DFT results

| Crystal | Space group | Theory | Result |
|---|---|---|---|
| Cs2HfClBr5 | I4mm | r2SCAN | shear modulus (Hill average) 6.36 GPa; Young's modulus (Hill average) 16.08 GPa; elastic constant C11 20.69 GPa; elastic constant C12 5.02 GPa; elastic constant C13 8.26 GPa |
| Na2Cd2PSb | R3m | r2SCAN | shear modulus (Hill average) 21.64 GPa; Young's modulus (Hill average) 55.54 GPa; elastic constant C11 67.52 GPa; elastic constant C12 32.18 GPa; elastic constant C13 26.56 GPa; elastic constant C33 78.35 GPa |
| rhombohedral HfSc₂MgO₆ | R3, No. 146 | MACE-MPA-0 (machine-learned potential) | shear modulus (Hill average) 78.32 GPa; Young's modulus (Hill average) 200.8 GPa; elastic constant C11 280.5 GPa; elastic constant C12 124.0 GPa; elastic constant C13 90.11 GPa; elastic constant C33 227.5 GPa |
| tetragonal Al₈Pt₃CuRu₄ | I4/mmm, No. 139 | PET-OMat-S (machine-learned potential) | shear modulus (Hill average) 92.67 GPa; Young's modulus (Hill average) 237.7 GPa; elastic constant C11 306.7 GPa; elastic constant C12 107.2 GPa; elastic constant C13 135.1 GPa; elastic constant C33 269.0 GPa |